DFT results

Within r2SCAN, CuCd2AlTe4 [I-42m] is found to have an electronic permittivity by r2SCAN of 8.12.

Within r2SCAN, against HSE06's band edges, interstitial Co in GeS2 [I-42d] is found to have a defect's donor level, below the conduction-band bottom of 1.09 eV, a defect's acceptor level, above the valence-band top of 2.61 eV and a defect's deepest level, from the nearer band edge of 1.09 eV.

Within r2SCANh, Ca2Pt3Si [R-3m] is found to have a formation energy of -1.10 eV/atom.

Within r2SCAN, LiPd2Al [Fm-3m] is found to have a density of 7.66 g/cm³, an energy above competing phases of -40 meV/atom, a cohesive energy of 4.15 eV/atom and a states at Fermi level of 0.42 per eV per atom.

The (100) facet of HfVF6 [Fm-3m] was studied in r2SCAN, where its ionization potential equals 4.71 eV.

Cu2InAlTe4 [I-4] was studied in DD-r2SCANH with spin-orbit coupling, where its excess of the least direct gap over the band gap by DD-r2SCANH equals 0.02 eV.

Within r2SCAN, LiSr4Si4N8F [P4nc] is found to have a computed least direct gap of 2.74 eV.

Within HSE06, Ga27As25N2 [P1] is found to have a computed band gap with spin-orbit coupling of 0.72 eV, a density of 5.33 g/cm³ and an energy above competing phases of 62 meV/atom.

The (103) facet of ZrNi5B2 [Immm] was studied in r2SCAN (remark: on (103), N next to Zr, H to Ni and Zr), where its barrier to splitting adsorbed NH3 in r2SCAN equals 0.85 eV and its transition-state energy for splitting NH3 in r2SCAN equals -0.429 eV.

Within an optimally tuned hybrid with spin-orbit coupling, K3GaO3 [C2/m] is found to have a computed band gap of 5.73 eV.

Within r2SCAN+U, NaNi(SO4)F [C2/c] is found to have a largest atomic moment of 1.72 μB, a magnetisation of 0.00 T and a lead of parallel spins over the best other order of -10 meV per magnetic atom.

Within r2SCAN, the (10-14) facet of Y2MgO [R-3m] is found to have a work function of 3.07 eV.